Compound & Space group & System & Functional & Remark & ⁹¹Zr dipolar hyperfine term T (A∥ = a$_{iso}$ + 2T) [MHz] \\
\hline
monoclinic ZrO$_{2}$ & - & complex formed by Ga replacing Zr and a vacancy on the O sublattice, charge +2, spin 1/2, on the O site with 3 Zr at a mean 2.09 Å, about C1 symmetry, nucleus: Zr with 7 O at 2.04 to 2.30 Å, 4.47 Å from the atom with the most spin & r2SCAN on HSE06 geometries & the isotropic part lacks core polarization; in a test radical the isotropic part was over 25% off the all-electron value & -0.99 \\
HfZrO4 & Pc & Al on Hf's site next to Y on Hf's site, polar orthorhombic phase, Hf and Zr in alternate (001) planes, charge -1, spin 1/2, about C1 symmetry, nucleus: Zr with 7 O at 2.06 to 2.33 Å, 3.62 Å from the atom with the most spin & DFT-HSE06 & this charge is never the stable one; the isotropic part lacks core polarization & -0.44 \\